Pt<sub>2</sub>GeSi in P2<sub>1</sub>/m was studied in PET-MAD-S 1.6 (machine-learned potential), where its E<sub>f</sub> equals -0.58 eV atom⁻¹.

Within r²SCAN, a Te(001) slab in Pm-3m (thickness t = 9.6 Å) (remark: doubtful) is found to have a DOS within ~0.2 eV of E<sub>F</sub> of 0.618 states/eV per atom.

Within GGA-PBEsol, a TaSiC<sub>2</sub>(11-20) slab in P6<sub>3</sub>mc (thickness t = 8.0 Å) is found to have a DOS within ~0.2 eV of E<sub>F</sub> of 0.322 states/eV per atom.

A sheet of WSeTe in P6<sub>3</sub>mc (1 layer thick) was studied in LDA, where its average electron effective mass equals 0.36 m_e.

Within GGA-PBEsol, NbC in Immm is found to have a DOS within ~0.4 eV of E<sub>F</sub> of 0.359 states/eV per atom, a direction-averaged Drude plasma frequency of 7.574 eV and a ρ × λ (directional average) of 7.100 10⁻¹⁶ Ω m².

Within GGA-PBEsol, the point defect W<sub>Ta</sub> in rock salt TaC (1/16 substitution) is found to have a DOS within ~0.4 eV of E<sub>F</sub> of 0.317 states/eV per atom.

Within r2SCAN+rVV10, a sheet of P is found to have an IP of 6.42 eV.

The point defect Na<sub>Li</sub> in LiGaSe<sub>2</sub> in P-4m2 (1/8 substitution) was studied in GGA-PBEsol, where its cell length a equals 3.910 Å, its cell length c equals 6.162 Å, its doped-site bond distance d<sub>avg</sub>, averaged over the 4 nearest neighbours equals 2.707 Å and its relative change in volume per atom equals 2.175 %.

Within r²SCAN, the point defect Br<sub>S</sub> (4-fold site) in hexagonal CuS (with 5.56% bromine) is found to have a DOS within ~0.4 eV of E<sub>F</sub> of 0.362 states/eV per atom.

A sheet of Bi3SbTe6 was studied in rSCAN, where its IP equals 5.53 eV.

Within rev-vdW-DF2, the point defect Zr<sub>Sc</sub> in ScNb<sub>3</sub>Re<sub>2</sub> in Cm (1/6 substitution) (remark: doubtful: it includes the strain energy of another functional's geometry) is found to have a substitution energy E<sub>sub</sub> of -0.16 eV.

Within optB86b-vdW, a HfNbO4(010) slab in Pmmn (7.2 Å film) is found to have an electron affinity (EA) of 3.44 eV.

A sheet of TaSnSe<sub>4</sub> in P2/m (layer count 2) was studied in PBE+D3(BJ), where its DOS within ~0.2 eV of E<sub>F</sub> equals 0.401 states/eV per atom.

Within r²SCAN, AlInGaPSb<sub>2</sub> in P2<sub>1</sub> is found to have a calculated maximum gap around the Fermi energy of 0.560 eV and a calculated gap between the highest occupied and lowest unoccupied levels of 0.560 eV.

Within PBE+D3(BJ), the point defect Sb<sub>W</sub> (site 1 of 2) in W<sub>2</sub>Mo<sub>2</sub>S<sub>5</sub>Se<sub>3</sub> in P3m1 (1/6 substitution) (remark: doubtful) is found to have a total spin magnetic moment of the cell of 0.112 μB and a maximum spin magnetic moment on a single atom of 0.035 μB.

a GaAlNAs(11-20) slab in R3m (thickness t = 3.6 Å) was studied in GGA-PBEsol, where its surface energy γ equals 0.27 J/m2.

Within rev-vdW-DF2, a sheet of InBr in Cmcm (2 layers) is found to have a reciprocal of the direction-averaged inverse hole effective mass of 0.237 m_e.

The point defect As<sub>S</sub> in Zn<sub>2</sub>SeS in P-4m2 (1/8 substitution) was studied in MACE-MPA-0 (machine-learned potential), where its substitution energy E<sub>sub</sub> equals 1.67 eV.

W2Mo3 in C2/m was studied in GGA-PBEsol, where its volume equals 15.5 Å³/atom.

Within rev-vdW-DF2, a sheet of Ge<sub>2</sub>BiSb<sub>3</sub>Te<sub>8</sub> in Pm (1 layer thick) is found to have an average electron effective mass of 0.09 m_e.

a chalcopyrite CuBS<sub>2</sub>(110) slab (thickness t = 7.0 Å) was studied in GGA-PBE (remark: doubtful: it includes the strain energy of another functional's geometry), where its surface energy γ equals 0.18 J/m2.

a Ga<sub>2</sub>AlPAs<sub>2</sub>(100) slab in I-4m2 (thickness t = 4.0 Å) was studied in GGA-PBEsol, where its surface energy γ equals 0.64 J/m2.

a Cu<sub>2</sub>GaAlO<sub>4</sub>(10-10) slab in P-3m1 (thickness t = 10.1 Å) was studied in LDA, where its electron affinity (EA) equals 4.39 eV.

Experimentally, Al0.5In0.5N (alloy, wurtzite, P63mc) has an optical gap of 2.56 eV (film, sputtered on sapphire, degenerate n-type 10^20-10^21 cm-3, Burstein-Moss shifted). Within GGA-PBE, the neutral point defect Va<sub>Al</sub> in InAlN<sub>2</sub> in P3m1 (36-atom host supercell) is found to have a calculated maximum gap around the Fermi energy of 0.568 eV and a calculated gap between the highest occupied and lowest unoccupied levels of 0.000 eV.